* PuCl3 [P63/m]: PBEsol largest spin moment on one atom 5.002 μB
* ordered Cd0.75Zn0.25S [P-43m]: PBEsol (remark: doubtful) static dielectric constant 9.7
* CoCu3 [Pm-3m]: HSE06 volume 12.2 Å³ per atom
* HfTiN [P4/nmm]: PBEsol elastic constant C33 288.6 GPa, elastic constant C44 121.5 GPa, Poisson's ratio (Hill average) 0.254, longitudinal speed of sound in a polycrystal 6.003 km/s, transverse speed of sound in a polycrystal 3.448 km/s, elastic Debye temperature 479.9 K
* Ni3Te4 [R-3m]: r2SCAN+rVV10 density of states within about 0.2 eV of the Fermi level 0.470 states/eV per atom
* Cd2Cu2PAs [P-6m2]: r2SCAN density of states within about 0.2 eV of the Fermi level 0.266 states/eV per atom
* ScPdNS [P4/mmm], in the ScNiNS lattice: mBEEF density of states within about 0.2 eV of the Fermi level 0.232 states/eV per atom, mean Fermi velocity 9.022 10⁵ m/s
* Mo2TiSe6 [P-31m]: rev-vdW-DF2 volume 20.6 Å³ per atom